DFT results

r2SCAN run on Na3Ca2NbO6 (Fddd) finished: mass per unit volume = 3.70 g cm⁻³, decomposition energy ΔE_d (compound minus competing phases) = -9 meV atom⁻¹, cohesive energy of the solid = 5.28 eV per atom
r2SCAN run on YWB4 (Pbam) finished: mass per unit volume = 8.25 g cm⁻³, decomposition energy ΔE_d (compound minus competing phases) = -44 meV atom⁻¹, cohesive energy of the solid = 6.78 eV per atom
r2SCAN run on Hf2As (Pnnm) finished: mass per unit volume = 12.23 g cm⁻³, decomposition energy ΔE_d (compound minus competing phases) = -14 meV atom⁻¹, cohesive energy of the solid = 6.10 eV per atom, DOS at E_F = 0.51 per eV per atom
r2SCAN+rVV10 run on vacancy-ordered double perovskite Cs2HfCl6 finished: mass per unit volume = 4.00 g cm⁻³, decomposition energy ΔE_d (compound minus competing phases) = -76 meV atom⁻¹, cohesive energy of the solid = 4.19 eV per atom [measured: density = 3.9 g/cm³ (single crystal)]
r2SCAN run on Ta5NbIr4Pt2Al4Sb2 (Amm2) finished: mass per unit volume = 13.47 g cm⁻³, decomposition energy ΔE_d (compound minus competing phases) = 248 meV atom⁻¹, cohesive energy of the solid = 6.35 eV per atom, DOS at E_F = 0.32 per eV per atom
r2SCAN run on monoclinic WO2 (P21/c) finished: mass per unit volume = 10.77 g cm⁻³, cohesive energy of the solid = 6.64 eV per atom, DOS at E_F = 0.129 per eV per atom [measured: density = 11.05 g/cm³, cohesive energy = 6.71 eV per atom (heats of formation)]
r2SCAN run on Y3Nb2Si3 (P63/mcm) finished: mass per unit volume = 5.47 g cm⁻³, cohesive energy of the solid = 5.56 eV per atom, DOS at E_F = 0.493 per eV per atom
r2SCAN run on W3Mo2N6 (P63/mcm) finished: mass per unit volume = 11.86 g cm⁻³, decomposition energy ΔE_d (compound minus competing phases) = 93 meV atom⁻¹, cohesive energy of the solid = 6.26 eV per atom, DOS at E_F = 0.05 per eV per atom
r2SCAN run on AgSbO3 (C2/m) finished: mass per unit volume = 6.50 g cm⁻³, decomposition energy ΔE_d (compound minus competing phases) = 8 meV atom⁻¹, cohesive energy of the solid = 3.90 eV per atom
r2SCAN run on NaSrTeF (P4/nmm) finished: mass per unit volume = 4.31 g cm⁻³, decomposition energy ΔE_d (compound minus competing phases) = 64 meV atom⁻¹, cohesive energy of the solid = 3.96 eV per atom
r2SCAN run on P4O6 (Cmcm) finished: mass per unit volume = 2.03 g cm⁻³, decomposition energy ΔE_d (compound minus competing phases) = 182 meV atom⁻¹, cohesive energy of the solid = 4.66 eV per atom [measured: P4O6 (P21/m): density = 2.14 g/cm³, cohesive energy = 4393.7 kJ/mol (298 K)]
r2SCAN+rVV10 run on AgAl5Te8 (P-42m) finished: mass per unit volume = 4.81 g cm⁻³, decomposition energy ΔE_d (compound minus competing phases) = 9 meV atom⁻¹, cohesive energy of the solid = 3.46 eV per atom
r2SCAN run on epsilon-Ni3N finished: mass per unit volume = 8.22 g cm⁻³, cohesive energy of the solid = 4.66 eV per atom, DOS at E_F = 0.528 per eV per atom [measured: Ni3N (hexagonal, P6322): density = 7.66 g/cm³]
r2SCAN+rVV10 run on Cd2In2Se5 (Pm) finished: mass per unit volume = 5.61 g cm⁻³, decomposition energy ΔE_d (compound minus competing phases) = 26 meV atom⁻¹, cohesive energy of the solid = 3.08 eV per atom
r2SCAN run on Ti10Cd2PbB16 (P3m1) finished: mass per unit volume = 5.94 g cm⁻³, decomposition energy ΔE_d (compound minus competing phases) = 17 meV atom⁻¹, cohesive energy of the solid = 6.13 eV per atom, DOS at E_F = 0.22 per eV per atom
r2SCAN run on Zr8O3N9 (R-3) finished: mass per unit volume = 5.74 g cm⁻³, decomposition energy ΔE_d (compound minus competing phases) = 75 meV atom⁻¹, cohesive energy of the solid = 7.01 eV per atom, DOS at E_F = 0.36 per eV per atom